First-principles data

Hg substituting for Al (4-fold site) in Ba4CaInAl5 in P-6m2 (1 in 20) was studied in r2SCAN+SOC, where its density of states N(E) averaged over approximately EF ± 0.4 eV equals 0.561 states/eV per atom.

A Ru_Fe center (next to 6 Fe and 2 Mn) in MnFe₄Co₂ in No. 42 (12.5% Ru) was studied in GAM, where its density of states N(E) averaged over approximately EF ± 0.4 eV equals 0.926 states/eV per atom, its spin polarization ratio near the Fermi energy equals -22.17 %, its total spin moment ms of the cell equals 31.59 μ_B and its maximum atom-resolved spin moment equals 2.792 μ_B.

A Hᵢ⁰ center in RhCu₇ in No. 225 (32-atom cell) was studied in hybrid DFT (HSE06), where its density of states N(E) averaged over approximately EF ± 0.4 eV equals 0.267 states/eV per atom.

TaSi₇C₈ in No. 160 was studied in BEEF-vdW, where its density of states N(E) averaged over approximately EF ± 0.4 eV equals 0.133 states/eV per atom.